First-principles data

Q: What does LDA give for a neutral vacant H site (Va(H)) (site 1 of 2) in alpha-CaB2H8 (Fddd) (cell size N_atoms = 44)?
A: The total magnetization of the cell is 1 Bohr magnetons and the highest spin magnetic moment among all atomic sites is 0.379 Bohr magnetons.

Q: What does r²SCAN give for Zr substituting for Ti in SrTiF5 (C2/c) (1 in 4)?
A: The total magnetization of the cell is 4 Bohr magnetons and the highest spin magnetic moment among all atomic sites is 1.095 Bohr magnetons.

Task: estimate the r²SCAN result for a substitutional Hg impurity at the Ag site (Hg(Ag)) in AgMnBr3 (C2/m) (x_Hg = 16.7%).
Answer: total magnetization of the cell 29 Bohr magnetons and highest spin magnetic moment among all atomic sites 4.488 Bohr magnetons

Task: estimate the GGA-PBEsol result for a neutral Si vacancy (8-fold site) in NbNiSi2 (P4/nmm) (32-atom cell) (remark: doubtful).
Answer: total magnetization of the cell 0.785 Bohr magnetons

Task: estimate the r²SCAN result for a substitutional Cd impurity at the Si site (Cd(Si)) in ZrSiO4 (I41/amd) (substitution level 1/6).
Answer: total magnetization of the cell 1.999 Bohr magnetons and highest spin magnetic moment among all atomic sites 0.471 Bohr magnetons

Task: estimate the vdW-DF result for a substitutional Ti impurity at the vanadium site (Ti(V)) (site 1 of 3) in V3GaO8 (Cm) (x_Ti = 11.1%).
Answer: total magnetization of the cell 5 Bohr magnetons and highest spin magnetic moment among all atomic sites 0.960 Bohr magnetons

Q: What does GGA-PBEsol give for a neutral vacant Ca site (Va(Ca)) in CaMgTi2O6 (R3) (cell size N_atoms = 40)?
A: The total magnetization of the cell is 2 Bohr magnetons and the highest spin magnetic moment among all atomic sites is 0.277 Bohr magnetons.

Task: estimate the r²SCAN result for V substituting for Pt (site 1 of 2) in a sheet of TiSnPt2Se8 (1 in 6).
Answer: total magnetization of the cell 1 Bohr magnetons and highest spin magnetic moment among all atomic sites 1.214 Bohr magnetons